Calculated properties

Q: What does r2SCAN+rVV10 give for the band of the bend of OH bonded to Si (one mode per cell) at the reacting site before the step O-HfCl(OH)2* + H2O → O-Hf(OH)3* + HCl (earlier: HfCl4 binds at O-H and loses Cl as HCl, then H2O replaces the grafted group's Cl with OH, releasing HCl (twice)) on α-cristobalite SiO<sub>2</sub>(101) with a single-silanol density of 4.9 nm⁻² (1.6 nm² supercell) (remark: such values missed their lab check in r2SCAN+rVV10)?
A: The harmonic vibrational frequency is 1054 1/cm.